First-principles data

crystal, space group, case, functional, remark, substitution energy [eV]
chalcopyrite ZnSnSb2, -, "Be atom occupying a Zn lattice site (Be_Zn), 1 out of 8", HSE06 hybrid DFT, doubtful: it includes the strain energy of another functional's geometry, 0.4
stannite Cu2HgSnTe4, -, "Be atom occupying a Cu lattice site (Be_Cu), 1 out of 8", r2SCAN+SOC, doubtful: it includes the strain energy of another functional's geometry, 0.2
tetragonal CoAl2, P4/mmm, "Ge atom occupying an Al lattice site (Ge_Al), 1 out of 16", DFT-LDA, doubtful: it includes the strain energy of another functional's geometry, 0.5
rhombohedral Ba2LaTaO6, R-3, "Na atom occupying a Ta lattice site (Na_Ta), 1 out of 4", HSE06 hybrid DFT, doubtful: it includes the strain energy of another functional's geometry, 15.3
YScO3, Pnma, "Re substituting for Sc, 1 in 8", DFT (PBEsol), -, 7.6
monoclinic ZnAs2, P2_1/c, "Pt atom occupying a Zn lattice site (Pt_Zn) (site 2 of 2), 1 out of 8", DFT-LDA, doubtful: it includes the strain energy of another functional's geometry, 0.9
monoclinic RbCuO2, C2/c, "Cs atom occupying a Rb lattice site (Cs_Rb), 1 out of 8", r2SCAN+D3(BJ)-ATM, -, 0.1
trigonal AlB2P3, P3m1, "Ge atom occupying a P lattice site (Ge_P) (site 4 of 6), 1 out of 18", TM, doubtful: it includes the strain energy of another functional's geometry, 1.7
BaHg2, Imma, "Au substituting for Hg, 1 in 16", r2SCAN meta-GGA, -, -0.3
orthorhombic BiO2, Pnna, "Sn atom occupying a Bi lattice site (Sn_Bi) (site 1 of 2), 1 out of 16", r2SCAN+D3(BJ)-ATM, -, 0.2
A15 Ti3Ir, -, "Ga atom occupying a Ti lattice site (Ga_Ti), 1 out of 24", r2SCAN meta-GGA, -, -0.4
trigonal Ca2Bi2Se5, P-3m1, "Sr atom occupying a Ca lattice site (Sr_Ca), 1 out of 8", HSE06+D3(BJ), -, 0.0
6H-ZnS, P63mc, "Si substituting for S (site 1 of 3), 1 in 24", r2SCAN meta-GGA, -, 4.8
tetragonal ZrIr2Pd, P4/mmm, "W atom occupying a Zr lattice site (W_Zr), 1 out of 8", DFT (PBEsol), -, 1.9
cubic HfV2O7, Pa-3, "Sb atom occupying a Hf lattice site (Sb_Hf), 1 out of 4", r2SCAN meta-GGA, -, 8.0
cubic Nb6NiAu, Pm-3, "Co atom occupying a Ni lattice site (Co_Ni), 1 out of 4", PET-OMat-S (machine-learned potential), -, 0.2
tetragonal In4Ga3AlSe8, P-42m, "Cd atom occupying an In lattice site (Cd_In), 1 out of 8", HSE06 hybrid DFT, doubtful: it includes the strain energy of another functional's geometry, 0.5
tetragonal TiAl2, I4/mmm, "Hg atom occupying an Al lattice site (Hg_Al), 1 out of 18", TM, doubtful: it includes the strain energy of another functional's geometry, 0.6
monoclinic ScInTe3, Cc, "As atom occupying a Te lattice site (As_Te) (next to 1 In and 2 Sc), 1 out of 18", HSE06 hybrid DFT, doubtful: it includes the strain energy of another functional's geometry, 1.7
tetragonal PdNiGe, P4/nmm, "As atom occupying a Ge lattice site (As_Ge), 1 out of 8", HSE06 hybrid DFT, -, 0.5
Hf2Zr3Sb3, P63/mcm, "Ta substituting for Hf, 1 in 8", r2SCAN meta-GGA, -, 0.8
orthorhombic La2Pt3HfGe4, C222, "Sb atom occupying a Ge lattice site (Sb_Ge) (site 1 of 3), 1 out of 12", N12, doubtful: it includes the strain energy of another functional's geometry, 0.5
hexagonal FePd3, P6_3/mmc, "Mo atom occupying a Fe lattice site (Mo_Fe), 1 out of 6", HSE06 hybrid DFT, doubtful: it includes the strain energy of another functional's geometry, 1.0
monoclinic Mg2ZrIr3, P2/m, "Hf atom occupying a Zr lattice site (Hf_Zr), 1 out of 8", MACE-MPA-0 (machine-learned potential), -, -0.4